MgGa2HfO6 (space group R3); GLLB-SC; calculated band gap 6.2 eV
C12H4P2Se2 (space group P-1); r2SCAN+D3(BJ); calculated band gap 0.7 eV
Ti3Ga (space group I4/mmm); WC+SOC; calculated band gap 0.0 eV
TiVNb2S8 (space group P-3m1); rVV10; calculated band gap 0.0 eV